Calculated properties

Ba3AsClBr2 [P4/mmm] / r²SCAN / calculated minimum direct energy gap: 1.181 eV
InCrBF6 [P1], parallel spin alignment / PBEsol / unit-cell parameter a: 4.784 Å / unit-cell edge length b: 5.601 Å / unit-cell edge length c: 5.837 Å / theoretical density: 3.297 g/cm³ / average distance from each atom to its closest neighbor: 1.665 Å
magnesium molybdenum fluoride (MgMoF6) [Fm-3m] / SCAN (remark: doubtful: it includes the strain energy of another functional's geometry) / E_f: -3.1 eV/atom
C6H4S4 [P21/c], at 1.5 GPa / PET-MAD-S 1.6+D3(BJ) (machine-learned potential) (remark: without LO-TO splitting) / highest Γ-point phonon frequency: 3241 cm-1